Calculations on Hg6Cs2S7 in P42nm with r2SCAN+rVV10 yield a ΔEf of -0.54 eV per atom. Calculations on VHf2Te2 in I4/mmm (without spin polarization) with r2SCAN+rVV10 yield a ΔEf of -0.58 eV per atom. Calculations on AgCdAsO4 in Fdd2 with r2SCAN yield a ΔEf of -1.19 eV per atom. Calculations on Cu3Pt2Tb in P6/mmm with r2SCAN yield a ΔEf of -0.60 eV per atom. Experiment gives GaAgSe2 (I-42d) a formation enthalpy of -239.4 kJ/mol (298 K, EMF). Calculations on chalcopyrite GaAgSe2 in I-42d (without spin polarization) with r2SCAN+rVV10 yield a ΔEf of -0.52 eV per atom. Calculations on SrLi4N2 in I41/amd with r2SCAN yield a ΔEf of -0.53 eV per atom. With r2SCAN, we obtain for AlLa2Ge3 in Imm2 a ΔEf of -0.77 eV per atom. Calculations on Bi5Se8 in F-43m with r2SCAN+rVV10 yield a ΔEf of -0.31 eV per atom. With r2SCAN+U+rVV10, we obtain for CuMg2V2O8 in P21/c a ΔEf of -2.39 eV per atom. Experimentally, NbS2 (phase not stated) has a formation enthalpy of -356 kJ/mol (298.15 K). Calculations on 3R-NbS2 in R3m with optB86b-vdW yield a ΔEf of -1.13 eV per atom. With r2SCAN, we obtain for Y3AsS2 in Immm a ΔEf of -2.14 eV per atom. With r2SCAN+rVV10, we obtain for ordered Cs0.75Na0.25O2 in I-42m a ΔEf of -0.94 eV per atom. Calculations on Sc3VO6 in Ia-3 with r2SCAN+U yield a ΔEf of -3.58 eV per atom. With r2SCAN+rVV10, we obtain for AlZnAsS in Pmn21 a ΔEf of -0.78 eV per atom. With r2SCAN, we obtain for Ti4O in R-3 a ΔEf of -1.22 eV per atom. With r2SCAN, we obtain for Cu3IrLa2 in Fmmm a ΔEf of -0.35 eV per atom.